Computed values

According to DFT-r2SCAN, Se at the coincidence-site interface formed by joining Cu(111) to Ru(0001) (solute at the most open Cu position (substitutional), 0.72 nm² per solute, 13:12 matched surface cells, 16.1° in-plane twist, -2.7% and -2.7% strain on Ru) (remark: not checked against measurements; an idealized interface, with no sites tried inside the Ru) has a segregation energy relative to a substitutional site in bulk Cu (negative = favorable segregation) of -0.43 eV. According to rev-vdW-DF2 on r²SCAN+rVV10 geometries, one Kr atom in amorphous GeSe2 (at one cell's bottleneck, centred 2.32 Å from the nearest atom of the undisturbed glass, closest contact Kr to Se 3.37 Å) (remark: not checked against measurements; a learned potential made the glass) has a permeation energy barrier ΔE_perm (top of the easiest pathway through the glass, with the free gas as zero) of 0.63 eV and an energy barrier for diffusion along the easiest path through the glass (highest point minus lowest-energy site) of 0.90 eV. At the HISS level, the C_Si defect near the SiO₂/4H-SiC interface, polar-face model 3 (SiO₂/4H-SiC interface #1 (Si-face, (0001)), 4.1 Å on the amorphous SiO₂ side, bonded to 4 O) (remark: one site in one model; shallow levels aren't counted; includes a wider rearrangement of the stack) shows a stable charge state q for all Fermi levels in the 4H-SiC gap of 0.00 e. According to r²SCAN with HSE06 band edges, Rh substituting for Zn (RhZn) in Zn₃MgSe₄ in P-43m (ordered alloy) (remark: less sure for a partly filled d or f shell; the host's gap may be too narrow) has a (+/0) CTL above the VBM of 0.59 eV, a donor ionization energy (+/0) of 2.05 eV, an acceptor ionization energy (0/−) of 2.15 eV and a (0/−) CTL below the CBM of 0.49 eV. At the r²SCAN+rVV10//rev-vdW-DF2 level, the ring cyclo[C(CH₃)(SiCl₂)CHCHCHCH] going to MeCp plus SiCl₂, all adsorbed, on the Sc/Si-terminated ScSi(010) facet (axes c < a < b) (remark: not checked against measurements) shows a reaction energy with each species adsorbed separately of -1.61 eV. According to HSE06-D3(BJ)//r²SCAN+rVV10, the etch step (*Si)2SiF2 + Br2(g) → (*Si)SiBrF2 + *SiBr (Br2 breaking the Si-Si back bond; once the site has reacted with 1 F2) on Si(100)-2×1 with the dangling bond of every dimer atom saturated by one F (1.18 nm² surface cell) (remark: r2SCAN+rVV10 missed its lab check on barriers; a lower path may exist) has an activation barrier relative to the adsorbed reactants of 0.85 eV, a transition-state energy relative to the separated reactants of 0.57 eV, an activation energy of the reverse reaction of 2.01 eV and an effective activation energy Ea,eff (greatest rise from any state to any later state) of 0.85 eV. At the PBEsol at r²SCAN's lattice level, a Te monovacancy paired with P substituting for Te (VTe–PTe) in cadmium telluride (CdTe) (charge state +1, Cs symmetry) shows a ⟨d(P–Cd)⟩ (defect P, 4 neighbors, 64-site cell, 1 k-point) of 2.504 Å. According to DFT-r2SCAN, Au at the Σ7 [-111] symmetric tilt boundary with a (321) boundary plane in bcc Mo (area per solute atom of 0.93 nm²) (remark: this method missed its lab check) has a lowest segregation energy, referenced to a substitutional site in bulk Mo (negative values favour segregation) of -1.05 eV.